Calculated properties

Within HSE06 on r2SCAN geometries, a hydroxyl's H at interstitial H (charge +1) in amorphous InGaZnO4 cooled from the melt at 270 K/ps (remark: such values missed their lab check, which had only other elements; a learned potential made the glass; some sites include a lasting rearrangement of the glass) is found to have an unsigned quadrupolar coupling C_Q of the ²H nucleus, average of 32 sites of 0.247 MHz, an unsigned quadrupolar coupling C_Q of the ²H nucleus, lowest value among 32 sites of 0.129 MHz, a max. absolute ²H QCC (C_Q, 32 sites) of 0.309 MHz, a standard deviation (1σ) of the magnitude of the ²H quadrupolar coupling constant C_Q over 32 sites of 0.050 MHz, a magnitude of the ²H NQCC C_Q, 6-site average for O–H groups bound through O to 2 In and 1 Zn of 0.254 MHz and a magnitude of the ²H NQCC C_Q, 4-site average for O–H groups bound through O to 1 In and 1 Ga of 0.238 MHz.